DFT (r2SCAN) gives a GaGeO2(01-12) slab (space group R-3m) a surface energy of 0.81 J/m².